Simulation summary

LDA (VWN) gives the Mo₂TaTi₂ (0001) surface (space group R3̄m, #166) (slab thickness = 4.6 Å) (remark: doubtful: it includes the strain energy of another functional's geometry) a surface energy γ of 2.42 J m-2.